orthorhombic ZrSi2C3 (Pmm2); MS-B86bl (remark: doubtful: the gap is so narrow that the bands may be inverted); m_e*: 0.38 m₀